Formula, Case, Method, Remark, Result
bare TiN(100), "reaction [C2H6N]* + Ru(C6H6)(chd) → [C2H6N]Ru(C6H6)* + chd (Ru(C6H6)(chd) = (benzene)(1,3-cyclohexadiene)ruthenium) at a full inhibitor layer of bis(dimethylamino)dimethylsilane (bound by SiMe2(NMe2)2 → SiC4H12N* + C2H6N*; 1.1 per nm²), 1.78 nm² cell, gas at 10 Pa", transition-state theory on optB88-vdW//r2SCAN+rVV10, "not checked against measurements; from a constrained structure, not a true saddle; its electronic state is in doubt; the true top may be higher; with estimated vibrations", base-10 logarithm of the unimolecular rate constant from the adsorbed state in s⁻¹ at 250 °C -11.6
Cu substituting for Al at the coincidence interface of Al-terminated θ-CuAl2(001) with TiN(001), "one antisite atom per 0.72 nm², matched at 1:4 surface cells, rotated by 0°, TiN strained by 0.3% and 0.3%", GGA-PBEsol, "the same calculation in r2SCAN missed its lab check; an idealized interface, with no sites tried inside the TiN", "Rice–Wang ΔW_sep per antisite atom, antisite on the CuAl2 fracture surface (negative = embrittling) 0.00 eV"
adlayer of atomic Mo on Mo/N-terminated β-Mo2N(001), 1.08 nm² cell, RPBE//rev-vdW-DF2, not checked against measurements, "E_f per adsorbate at 0.9 nm⁻² (average, referenced to bulk Mo) 2.14 eV"
hydroxylated α-quartz SiO2(0001) (9.7 geminal silanols/nm²), "ordered monolayer of the silanetriol C11H24O3Si (O-H* + R-Si(OH)3 → O-Si(OH)2R* + H2O, R = undec-10-enyl), 4.87 molecules per nm², 1 per cell", rev-vdW-DF2, not checked against measurements; the silanes aren't cross-linked; includes a rearrangement of the surface, "average reaction energy per adsorbate (uncoated surface and gas as reference, negative = favourable) -1.21 eV; area-normalized reaction energy with respect to the uncoated substrate and the vapor (negative values favorable) -5.9 eV/nm²"
gas-phase reaction Cu(hfac)(C2Me2) → Cu(hfac) + butyne, "C2Me2: 2-butyne, butyne: 2-butyne, hfac: hexafluoroacetylacetonato", a collision-limit estimate on PBE0-D3(BJ), not checked against measurements, "upper-bound log10 k(p→∞) at 200 °C, with k in s⁻¹ -0.4; upper-bound log10 k(p→∞) at 300 °C, with k in s⁻¹ 2.9; upper-bound log10 k(p→∞) at 400 °C, with k in s⁻¹ 5.3"
"Cu native-oxide surrogate, Cu2O(100) with 5.6 bridging OH per square nanometer", "MoCl5 adsorbed on a full inhibitor layer of aniline (bound by aniline + OH* → C6H6N* + H2O; 4.2 per nm²), 1.43 nm² cell", transition-state theory on optB88-vdW//r2SCAN+rVV10, "not checked against measurements; the adsorbed precursor is ionized, so this holds only at about one per cell; with estimated vibrations", Arrhenius activation energy for molecular desorption (400 °C) 0.84 eV; log10(k_des/s⁻¹) for molecular desorption at 250 °C 8.4; log10(k_des/s⁻¹) for molecular desorption at 400 °C 10.2; log10(k_des/s⁻¹) for molecular desorption at 550 °C 11.4
substitutional nitrogen impurity (N_O) in an amorphous oxide of In and Zn in the atomic ratio 1:3, "at an O site originally bonded to In at 2.08 Å, In at 2.11 Å, Zn at 2.15 Å, In at 2.35 Å, Fermi level at the conduction band minimum, against ½N2 and ½O2", DD-PBE0, "a learned potential made the glass; not checked against measurements, and a related check on crystals missed; one site in one model", energy of formation for charge state +1 4.22 eV; energy of formation for charge state -1 3.75 eV
adsorbate-free W(110) surface, "ordered monolayer of the alkyne C20H38 (R-C≡CH → RCC* + ½ H2, R = octadecyl), 4.72 molecules per nm², 1 per cell", rev-vdW-DF2, this kind of calculation missed its lab check; such tilts were far too large, chain tilt θt away from the perpendicular to the surface 34 deg
amorphous InGaZnO4 with a low mass density of 5.24 g cm⁻³, "O atom (bonded to 1 In, 1 Ga and 1 Zn; 2.47 Å from the defect) at interstitial H (charge +1; as a hydroxyl; nearest metals Ga at 2.3 Å, Zn at 2.6 Å, In at 2.6 Å, Zn at 3.1 Å and Zn at 3.4 Å)", r²SCAN, "not checked against measurements; a learned potential made the glass; without the cell's charged background, about 0.2 eV higher per unit of positive charge; with the core hole its sign may differ", "initial-state O 1s core-level binding energy shift relative to the O average in the defect-free film -0.06 eV; O 1s BE shift (initial state only, same atom, defective minus pristine) 0.29 eV"
layered hexagonal (held flat) GaN, clamped to the wurtzite phase's (0001) plane at +2% biaxial strain, r²SCAN, not checked against measurements, unit-cell edge length a 3.247 angstrom; c-axis lattice parameter 4.901 angstrom
amorphous In-Ga-O with In:Ga = 3:1, "In atom (bonded to 5 O at 2.02 to 2.34 Å), defect-free, quenched sample 2", LAK on r2SCAN geometries, "such values missed their lab check, which had only other elements; a learned potential made the glass", QCC C_Q for In-115 362 MHz
"ZrO2 (polar orthorhombic, No. 29) doped with Sc on 3.12% of cation sites and Cl on 1.56% of anion sites", "stress-free, one quasi-random Zr31ScO63Cl cell, single domain, axis 1 the long one and 3 along the polarization as counted from fluorite", HSE, not checked against measurements, e33 -1.58 C m⁻²; e31 -2.28 C m⁻²; e32 -1.93 C m⁻²; e15 -0.40 C m⁻²; e24 0.61 C m⁻²
individual Zr atom on the (110) surface of Mo, -, r2SCAN+rVV10, -, shortest adatom–Mo bond length at the saddle point of the hop with the lowest activation energy 2.55 angstrom; elevation above the unadsorbed surface's outermost atom at the activated state of the easiest hop 2.07 angstrom; net Bader charge at the saddle point of the lowest-energy hopping path 0.83 e; absolute Hirshfeld spin moment of the adatom at the saddle point of the easiest hop 0.30 Bohr magnetons
V_O–H complex near the a-HfO2/a-InGaZn4O7 interface, 6.7 Å into the amorphous InGaZn4O7 from interface 1, r²SCAN, one site in one model; a lower structure may be missing; the passivant doesn't stay bonded at the defect; includes a wider rearrangement of the stack; its depth differs with its charge; not checked against measurements, "EB, positive when bound, relative to interstitial H 5.8 Å deep in amorphous InGaZn4O7, EF = E_VBM of amorphous InGaZn4O7 0.20 eV; binding energy relative to interstitial H 5.8 Å into amorphous InGaZn4O7, bound positive, midgap Fermi level of amorphous InGaZn4O7 0.20 eV; H binding energy relative to interstitial H 5.8 Å into a-InGaZn4O7, positive if bound, EF at the CBM of a-InGaZn4O7 0.20 eV"
the reaction Si3H8* + Br* → SiH3SiH2SiH2* + HBr* on Si-terminated C49-TiSi2(021) (axes a < c < b), -, harmonic transition-state theory on RPBE//rev-vdW-DF2, an adsorbate has partly split, "log10 of the forward rate coefficient in s⁻¹ per surface site at 200 °C, for unit coverages of the reactants 4.0; log10 of the forward rate coefficient in s⁻¹ per surface site at 300 °C, for unit coverages of the reactants 5.7; log10 of the forward rate coefficient in s⁻¹ per surface site at 400 °C, for unit coverages of the reactants 6.9"
the reaction TiBr2* → TiBr* + Br* on Si-terminated TiSi(210) (axes b < c < a), -, RPBE//rev-vdW-DF2, this method puts whole depositions too far uphill, ΔEr (each adsorbed species calculated separately) 0.96 eV
alpha-aluminum(III) oxide, "Fe interstitial defect (Fe_i), charge +2", r²SCAN, -, Fe-O bond length (6 nearest O atoms) 1.95 angstrom; spring constant along the Fe–O axis for each of the 6 nearest O atoms 11.1 eV/Å²; Fe-Al bond length (2 nearest Al atoms) 2.22 angstrom; spring constant along the Fe–Al axis for each of the 2 nearest Al atoms 10.0 eV/Å²
SiH2Cl2 on the unpassivated (111) face of bixbyite-phase In2O3, "coverage 0.56 per nm², intact", ωB97M-V//r2SCAN+rVV10, "not checked against measurements; at best metastable, as a reacted form is lower in r2SCAN+rVV10", binding energy to the surface (negative if bound) -1.01 eV
polar orthorhombic (Pca21) HfO2 with Ti on 6.25% of the cation sites, "(001) film at -3% biaxial strain, one quasi-random Hf30Ti2O64 cell", r2SCAN+rVV10, -, "cell volume normalized per cation site 31.50 Å^3; d_polar, anion average, referenced to fluorite sites 0.311 angstrom; mean biaxial stress (tension positive) -16.1 GPa"
gas-phase reaction Ru(dmbd)(CO)2 + Si(NH2)4 → RuH(NHSi(NH2)3)(dmbd)(CO)2, "second reactant: a molecular model of an amino group; surface modeled: silicon nitride; dmbd: 2,3-dimethylbutadiene", transition-state theory with Eckart tunneling on PW6B95-D3(BJ)//ωB97X-D3(BJ), "not checked against measurements; the pair has a much lower bound form, so the molecule may stay on the site instead; part of the path wasn't followed, so the barrier may be higher", log₁₀ of the rate coefficient in cm³ molecule⁻¹ s⁻¹ at 100 °C in the high-pressure limit -27.6; log₁₀ of the rate coefficient in cm³ molecule⁻¹ s⁻¹ at 200 °C in the high-pressure limit -25.1; log₁₀ of the rate coefficient in cm³ molecule⁻¹ s⁻¹ at 300 °C in the high-pressure limit -23.5; log₁₀ of the rate coefficient in cm³ molecule⁻¹ s⁻¹ at 400 °C in the high-pressure limit -22.3
supported Rh_6 cluster on a single layer of MoTe2, unreacted with the surface, rev-vdW-DF2, the same calculation in r2SCAN+rVV10 missed its lab check; rests on an intact structure that is metastable against reacting with the surface; the flat form isn't level, energy of the heaped or upright form less the flat-lying form -0.84 eV
amorphous Ga-Zn-O with Ga:Zn = 1:5, "O atom (bonded to 1 Ga and 3 Zn; 3.68 Å from the defect) at interstitial H (charge -1; as a hydroxyl; nearest metals Zn at 2.4 Å, Zn at 2.4 Å, Zn at 2.4 Å, Ga at 2.9 Å and Zn at 2.9 Å)", LAK on r2SCAN geometries, "such values missed their lab check; a learned potential made the glass; metals trap two of the electrons, and in HSE06 such forms are almost never as stable as charge +1", C_Q(¹⁷O) 3.20 MHz
bare Ru(0001), "reaction [C4H9S]* + HfCp(OMe)3 → OMe* + [C4H9S]Hf(C5H5)(OMe)2 (HfCp(OMe)3 = (cyclopentadienyl)trimethoxohafnium) at a full inhibitor layer of butanethiol (bound by BuSH → C4H9S* + ½ H2; 5.7 per nm²), 1.57 nm² cell, gas at 10 Pa", transition-state theory on r2SCAN+rVV10, "not checked against measurements; from a constrained structure, not a true saddle; the final products' energy is unknown; with estimated vibrations", "log10(net TOF / s⁻¹) at 150 °C, without competing reactions -73.6; log10(net TOF / s⁻¹) at 250 °C, without competing reactions -60.8; log10(net TOF / s⁻¹) at 350 °C, without competing reactions -52.0"
wet-etch step in which HF in water breaks the Si-O bond of the SiO2 cluster model Si(OH)3-OSiH3, "1 further explicit water, etchant at 1 mol/L, associative path", ωB97M-V/C-PCM//B3LYP-D4, this method missed its lab check, ΔG of the reactant complex vs. separated reactants (25 °C) 20.4 kJ/mol; Gibbs energy change at 25 °C on going from the separated reactants to transition state 1 (Si-F formation accompanied by 2 H transfers) 80.8 kJ/mol; Gibbs free energy of the first intermediate (adduct) relative to the separated reactants at 25 °C 25.3 kJ/mol; free energy at 25 °C of the second activated complex (2 hydrogen transfers) relative to the sum of the individual reactant free energies 73.0 kJ/mol; free energy of intermediate 2 (an adduct) with respect to the isolated reactants at 25 °C 40.7 kJ/mol; Gibbs free energy of the product complex relative to the separated reactants at 25 °C 11.2 kJ/mol
gaseous HfHF2⁺, "singlet, cation of: difluorohydridohafnium", ωB97X-D3(BJ), -, "vibrational wavenumber in the harmonic approximation (mode 1 out of 6, lowest first) 165 cm-1; vibrational wavenumber in the harmonic approximation (mode 2 out of 6, lowest first) 390 cm-1; vibrational wavenumber in the harmonic approximation (mode 3 out of 6, lowest first) 564 cm-1; vibrational wavenumber in the harmonic approximation (mode 4 out of 6, lowest first) 742 cm-1; vibrational wavenumber in the harmonic approximation (mode 5 out of 6, lowest first) 756 cm-1; vibrational wavenumber in the harmonic approximation (mode 6 out of 6, lowest first) 1889 cm-1"
PhSH adsorbed on bare monoclinic WO3(001), "coverage 0.92 per nm², intact", r2SCAN+rVV10, -, deformation energy of the surface 0.17 eV; adsorbate deformation energy 0.02 eV; interaction energy of the deformed adsorbate and surface -1.27 eV; nonlocal dispersion contribution to the adsorption energy -0.44 eV
gas-phase dissociative ionization e⁻ + ZnMe2(thf) → ZnMe(thf) + CH3⁺ + 2 e⁻, thf: tetrahydrofuran, r2SCAN-D4//ωB97X-D3(BJ), not checked against measurements, thermochemical threshold Eth(0 K) 13.12 eV
amorphous In-Ga-Zn oxide (In:Ga:Zn = 1:3:6), "O atom (bonded to 1 Ga and 2 Zn; to 1 Ga and 3 Zn without the defect; 2.62 Å from the defect) at an O vacancy (charge 0; the missing O was bonded to 1 Ga and 3 Zn; nearest metals Zn at 2.1 Å, Zn at 2.1 Å, Zn at 2.5 Å, Ga at 2.6 Å and Ga at 3.1 Å)", HSE06 on r2SCAN geometries, such values missed their lab check; a learned potential made the glass, C_Q(¹⁷O) 3.00 MHz
cyclo[CH2CH2CH2CHCHCH]* → chd* + H* on Rh(111), "chd: 1,3-cyclohexadiene", harmonic transition-state theory on r2SCAN+rVV10//rev-vdW-DF2, the same calculation in rev-vdW-DF2 missed its lab check on barriers; the slab's lower magnetic state isn't used, log10(kf/s⁻¹) at 200 °C 8.8; log10(kf/s⁻¹) at 300 °C 9.5; log10(kf/s⁻¹) at 400 °C 10.0; log10 of the backward rate constant in site⁻¹ s⁻¹ at 300 °C and unit coverages 6.3
tetragonal (P42/nmc) Hf0.5Zr0.5O2 with Ti on 9.38% of the cation sites, "stress-free, one quasi-random Zr15Hf14Ti3O64 cell", GGA-PBEsol, the same calculation in r2SCAN+rVV10 missed its lab check, energy above the polar orthorhombic phase (Pca2_1) 26.4 meV per formula unit
Gd on the Hf sublattice paired with a missing O atom at the 180° ferroelectric domain wall on (010) in polar orthorhombic (Pca2₁) HfO2, "with the tetragonal pattern kept and the polar layers in register, charge +1, defect at (0, 0, 0) and (0.25, -0.25, -0.25) of the non-polar parent's cell, 3-fold O site, one defect per 53 Å² of wall", LDA on r2SCAN+rVV10 geometries, "not checked against measurements; the defect's form is only metastable; uncorrected for its images' field, which can attract the wall; the defect changes its form as the wall passes", absolute energy difference between the two domains 0.155 eV
gas-phase reaction RuHBr2 → RuBr + HBr, -, ωB97M(2)//PBE0-D3(BJ), not checked against measurements; spin-orbit coupling is treated only roughly, ΔH(298 K) of reaction 210.6 kJ/mol